amorphous SiO2 with 4.1 OH per nm², reaction [C11H19O2]* + Ru(EtCp)2 → EtCp* + [C11H19O2]Ru(EtCp) (Ru(EtCp)2 = bis(ethylcyclopentadienyl)ruthenium) at a full inhibitor layer of 2,2,6,6-tetramethyl-3,5-heptanedione (enol) (bound by Hthd + OH* → C11H19O2* + H2O; 1.4 per nm²), 1.45 nm² cell, gas at 10 Pa by transition-state theory on rev-vdW-DF2//r2SCAN+rVV10 (remark: not checked against measurements; a structure isn't fully relaxed; from a constrained structure, not a true saddle; one patch of a glass that a learned potential made; the final products' energy is unknown; the reference layer relaxed to a lower form; the slab has a lower form; with estimated vibrations) -> log10 of the net rate per site in s⁻¹ at 150 °C, ignoring competing reactions -91.7, log10 of the net rate per site in s⁻¹ at 250 °C, ignoring competing reactions -74.8, log10 of the net rate per site in s⁻¹ at 350 °C, ignoring competing reactions -63.3